Calculated properties

With r2SCAN+rVV10, we obtain for a surface Rh atom (bonded to 9 Rh, and to N of the adsorbate; 0.2 Å above the adsorbate-free surface's top heavy atom) beside intact adsorbed SiMe3(NMe2) on bare Rh(111) (coverage 1.01 per nm²) a shortest Rh–Rh bond length of 2.70 angstrom, a longest Rh-Rh bond distance of 2.80 angstrom and a distance from surface Rh to the bonded N atom of the adsorbate of 2.25 angstrom.